{"compound": "cubic zinc sulfide", "system": "As_S center", "method": "DD-RSH-CAM", "(−/0) defect level above the top of the valence band [eV]": 1.58, "(−/0) defect level below the bottom of the conduction band [eV]": 2.50}